First-principles data

[a mean-field microkinetic model on rev-vdW-DF2 (worse than guessing on published processes)] IrSi thermal ALD (IrH(PF₃)₄ → SiH₃CH₃ pulse sequence) on IrSi(011) (Si-terminated, b < a < c), doses: 10 Pa for 2 s then 100 Pa for 10 s, with 5 s purges (remark: this model missed its lab check; growth from the precursor alone may be false; no growth of IrSi, with solid C favoured; that may be false, as this functional puts deposition too far uphill): net growth per cycle (GPC) of Ir at 100 °C = 0.00 atoms/nm², net growth per cycle (GPC) of Si at 100 °C = 0.00 atoms/nm², net growth per cycle (GPC) of Ir at 200 °C = 0.00 atoms/nm², net growth per cycle (GPC) of Si at 200 °C = 0.00 atoms/nm²
[a mean-field microkinetic model on RPBE//rev-vdW-DF2 (worse than guessing on published processes)] thermal ALD of Ir on Ir(111) from Ir(EtCp)(CO)2, then HCOOH, doses: 10 Pa for 2 s then 100 Pa for 10 s, with 5 s purges (remark: this model missed its lab check; the precursor already loosens a ligand as it lands; the model has no sink for the precursor's carbon, so any that stays limits growth; unlimited, CVD-like growth from an endless supply of gas, with solid C favoured): net growth per cycle (GPC) of Ir at 400 °C = 4.7 atoms/nm²